Simulation summary

We ran DFT (LDA) on hexagonal HfB₂ and found that its density of states within about 0.4 eV of the Fermi energy is 0.089 states/eV per atom.
We ran DFT-PBE on monoclinic ordered Ta₁.₅Nb₁.₅C₂N (C2) and found that its density of states within about 0.4 eV of the Fermi energy is 0.426 states/eV per atom and its TaNbN₂–TaNbC₂ mixing energy (C2 endmembers as reference) is -31.68 meV per atom.
When orthorhombic MoSn₃O₈ (Cmmm) is calculated with vdW-DF2, the density of states within about 0.4 eV of the Fermi energy is 0.267 states/eV per atom, the spin polarisation near the Fermi level is 6.06 % and the maximum local spin moment is 0.530 μ_B.
We ran DFT-PBEsol on orthorhombic ordered Zr₀.₅Ti₀.₅VSi₄ (C222) and found that its density of states within about 0.4 eV of the Fermi energy is 0.338 states/eV per atom and its TiVSi₄–ZrVSi₄ mixing energy (F222 endmembers as reference) is 3.589 meV per atom.